DFT results

InGa2Te4 in I-4, no. 82, neutral Ga_In defect, 35-atom cell; PBEsol; average outward relaxation of the first-neighbor shell around the defect -0.180 Å; greatest distance moved by any host atom 0.183 Å
Ta3Pd7Au2 in I4/mmm, no. 139, neutral Au_Pd defect (next to 2 Au, 6 Pd and 4 Ta), 24-atom cell; r2SCAN; average outward relaxation of the first-neighbor shell around the defect 0.022 Å; greatest distance moved by any host atom 0.063 Å